Computed values

| Formula | Space group | Case | experimental value | Functional | Remark | Result |
|---|---|---|---|---|---|---|
| LaMg3Rh (0 0 1) surface | P2_1/m, No. 11 | - | - | DFT (r2SCAN) | - | γ_surf 0.72 J/m^2 |
| LiSnBr3 | R3c | (11-20) surface | - | the study of adsorption in HSE06 (starting from r2SCAN+rVV10's structures) | - | HSE06 ΔE_ads(H) 1.47 eV |
| Ta4Nb4Ru | I4/mmm | (301) surface | - | DFT (r2SCAN) | - | γ_surf 2.53 J/m^2 |
| Ca7Mg24BeO32 | Cm, No. 8 | - | - | r2SCAN0 | - | formation energy -2.94 eV atom⁻¹ |
| Pt2Ge | I4/mmm | - | - | DFT (r2SCAN) | - | formation energy -0.43 eV atom⁻¹ |
| TbNi4B | P6/mmm, No. 191 | - | - | DFT (r2SCAN) | - | formation energy -0.48 eV atom⁻¹ |
| YSb3Se6 | P2_1/m, No. 11 | - | - | hybrid DFT (HSE06) | - | calculated Eg (direct) 1.12 eV; calculated Eg^SOC 1.05 eV |
| MoIr3 | Pm-3m, No. 221 | - | - | DFT (r2SCAN) | - | ρ 19.36 g cm⁻³; decomposition energy (negative if stable) 71 meV/atom; cohesive energy 7.02 eV atom⁻¹; D(EF) 0.65 per eV per atom |
| WP4 | C2/c, No. 15 | - | - | DFT (r2SCAN) | - | ρ 6.28 g cm⁻³; cohesive energy 4.60 eV atom⁻¹; D(EF) 0.08 per eV per atom |
| W2Mn3Si (11-23) surface | P6_3/mmc, No. 194 | - | - | DFT (r2SCAN) | - | γ_surf 2.79 J/m^2 |
| MgNi2O4 | I4_1/amd, No. 141 | - | - | r2SCAN+U+rVV10 | - | bulk modulus B0 173 GPa |
| Cu2In2TeS3 | C2, No. 5 | - | - | hybrid DFT (HSE06) | - | calculated Eg 1.07 eV |
| Tl2SiS3 | P-1 | - | band gap = 2.6 eV | DD-RSH-CAM | - | bandgap calculated with the DD-RSH-CAM functional 2.86 eV |
| Mn3Ni5 (2 2 1) surface | Cmmm, No. 65 | - | - | RPBE | - | C adsorption energy (RPBE) 2.28 eV |
| CuV2Te4 | Pm, No. 6 | - | - | r2SCAN+rVV10 | another defect is cheaper | formation energy of the most stable exchange antisite pair 1.58 eV |
| CaCuF4 | I4/mcm | - | - | hybrid DFT (HSE06) | - | calculated Eg (direct) 5.67 eV |